First-principles data

Compound, Space group, Case, Functional, Remark, Maximum local spin moment [μ_B]
iron(II) oxide (FeO), P4_2/mmc, "(101) slab, 9.9 Å film", LDA+U, not the ground state, 3.737
copper chromium diselenide (CuCrSe2), R3m, -, r²SCAN, -, 3.130